With r2SCAN+rVV10, we obtain for Au3VTe4 in P-43m a mean net atomic charge of Au from Bader analysis of -0.38 e, a mean net atomic charge of V from Bader analysis of 1.20 e and a mean net atomic charge of Te from Bader analysis of -0.01 e.